Computed values

When a free-standing 1.91 nm diameter [2-1-10] nanowire of MoP [P-6m2] (64 atoms per repeat, as Mo32P32) is calculated with RPBE on rescaled r2SCAN geometries, the density of states at the Fermi level is 0.693 states/(eV atom).